Calculations on Sc7Ge2Te2 (space group Imm2) with r²SCAN+rVV10 yield a density of states within about 0.4 eV of the Fermi level of 0.878 states/eV per atom.
With DFT-HSE06, we obtain for the Au_Cu defect in Heusler AlCu2Hf (space group Fm-3m) (1/16 substitution) a density of states within about 0.4 eV of the Fermi level of 0.248 states/eV per atom.
Calculations on a neutral Nb vacancy in TaNbWMo (space group Cmm2) (36-atom cell) with DFT-HSE06 yield a density of states within about 0.4 eV of the Fermi level of 0.592 states/eV per atom.
With DFT-HSE06, we obtain for a neutral Sn-on-Ag antisite (site 1 of 2) in Ag6InSn (space group P-6m2) (24-atom cell) (remark: doubtful) a density of states within about 0.4 eV of the Fermi level of 0.258 states/eV per atom.
With DFT-r2SCAN, we obtain for IrCr4Mo (space group F-43m) a density of states within about 0.4 eV of the Fermi level of 0.930 states/eV per atom.
With SCAN+rVV10, we obtain for Cd substituting for In (6-fold site) in In3S4 (space group I41/amd) (1 in 12) a density of states within about 0.4 eV of the Fermi level of 0.272 states/eV per atom.
Calculations on the Si_N defect in GaInNSb (space group Pmn21) (1/8 substitution) with r²SCAN-L yield a density of states within about 0.4 eV of the Fermi level of 0.112 states/eV per atom.
Calculations on Mg substituting for In in Ti4InSnC2 (space group P-6m2) (1 in 4) with DFT-PBEsol yield a density of states within about 0.4 eV of the Fermi level of 0.437 states/eV per atom.
With DFT-PBEsol, we obtain for the Pd_Pt defect (next to 8 Pt and 4 Y) in Pt6MnY (space group P4/mmm) (1/24 substitution) a density of states within about 0.4 eV of the Fermi level of 0.747 states/eV per atom, a spin polarisation near the Fermi level of 16.90 %, a net spin moment of the cell of 16.17 μB and a largest spin moment on one atom of 3.789 μB.
Calculations on Ba2Cu4Zn5 (space group C2/m) with DFT-r2SCAN yield a density of states within about 0.4 eV of the Fermi level of 0.443 states/eV per atom.
Calculations on the V_Tc× defect in TcSi (space group P213) (32-atom supercell) with OFR2 yield a density of states within about 0.4 eV of the Fermi level of 0.692 states/eV per atom.
Calculations on Y4As3Te (space group P63/mmc) with DFT-PBEsol yield a density of states within about 0.4 eV of the Fermi level of 0.244 states/eV per atom.
With BEEF-vdW, we obtain for LaNi2PN (space group Cmcm) a density of states within about 0.4 eV of the Fermi level of 0.673 states/eV per atom.
Calculations on ScRhNi2B (space group P4/mmm) with DFT-HSE06 yield a density of states within about 0.4 eV of the Fermi level of 0.458 states/eV per atom.
With HISS, we obtain for magnesium silicide (Mg2Si) (space group P-62m) a density of states within about 0.4 eV of the Fermi level of 0.149 states/eV per atom.
Calculations on a sheet of W2SnTe3SSe2 with DFT-PBEsol (remark: doubtful) yield a density of states within about 0.4 eV of the Fermi level of 0.346 states/eV per atom and an energy of mixing from W2SnS4Se2 and W2SnTe4Se2 as such sheets of 27.35 meV/atom.
With optB86b-vdW, we obtain for the Zr_Ti defect in titanium diboride (TiB2) (space group P-3m1) (1/18 substitution) a density of states within about 0.4 eV of the Fermi level of 0.141 states/eV per atom.
Calculations on a neutral Sc vacancy in Sc2HfIr9 (space group P4/mmm) (24-atom cell) with DFT-r2SCAN yield a density of states within about 0.4 eV of the Fermi level of 0.820 states/eV per atom.
With DFT (LDA), we obtain for Sc2Y2O (space group P4/mmm) a density of states within about 0.4 eV of the Fermi level of 1.155 states/eV per atom.
With DFT (LDA), we obtain for Ir substituting for Fe (8-fold site) in Fe5Si3 (space group P63/mcm) (1 in 20) a density of states within about 0.4 eV of the Fermi level of 0.951 states/eV per atom, a spin polarisation near the Fermi level of -36.27 %, a net spin moment of the cell of 28.2 μB and a largest spin moment on one atom of 1.751 μB.
With BEEF-vdW, we obtain for Pt2Sn2TaSe10 (space group P-3m1) a density of states within about 0.4 eV of the Fermi level of 0.225 states/eV per atom.
With HSEsol, we obtain for Ta4Mg5 (space group I4/mmm) a density of states within about 0.4 eV of the Fermi level of 0.417 states/eV per atom.
With DFT-r2SCAN, we obtain for the Zn_Cu defect (next to 2 Cu and 10 Pt) in CuPt2 (space group C2/m) (8.33% Zn substitution) a density of states within about 0.4 eV of the Fermi level of 0.780 states/eV per atom.
Calculations on Li3Ag2Au4 (space group C2/m) with HISS yield a density of states within about 0.4 eV of the Fermi level of 0.212 states/eV per atom.
With DFT-r2SCAN, we obtain for Na substituting for Rb in RbCuF3 (space group Cmmm) (1 in 6) a density of states within about 0.4 eV of the Fermi level of 0.304 states/eV per atom.
With AM05, we obtain for the Ag_Ni defect (site 6 of 7) in CuNi7Co6 (space group P3m1) (14.3% Ag substitution) a density of states within about 0.4 eV of the Fermi level of 1.111 states/eV per atom, a spin polarisation near the Fermi level of -63.57 % and a largest spin moment on one atom of 1.706 μB.
Calculations on Rh5VSc2B2 (space group P4/mbm) with DFT-HSE06 yield a density of states within about 0.4 eV of the Fermi level of 0.175 states/eV per atom, a spin polarisation near the Fermi level of 16.22 % and a largest spin moment on one atom of 1.676 μB.
Calculations on Hf8Ti (space group P6/mmm) with DFT-PBEsol yield a density of states within about 0.4 eV of the Fermi level of 1.001 states/eV per atom.
With AM05, we obtain for calcium nickel nitride (CaNiN) (space group P42/mmc) a density of states within about 0.4 eV of the Fermi level of 0.481 states/eV per atom.
With DFT-r2SCAN, we obtain for the Fe_Mn defect in Zn6CuMn (space group P4/mmm) (1/4 substitution) a density of states within about 0.4 eV of the Fermi level of 0.287 states/eV per atom, a spin polarisation near the Fermi level of -31.22 %, a net spin moment of the cell of 12.95 μB and a largest spin moment on one atom of 3.688 μB.
Calculations on Mn substituting for Co (next to 2 Co, 4 Cr and 6 Hf) in HfCrCo (space group Amm2) (1 in 12) with r²SCAN-L yield a density of states within about 0.4 eV of the Fermi level of 1.092 states/eV per atom.
Calculations on a neutral P vacancy (next to 1 Au, 1 P and 2 Pd) in Pd3AuP8 (space group R-3) (24-atom cell) with BEEF-vdW yield a density of states within about 0.4 eV of the Fermi level of 0.311 states/eV per atom.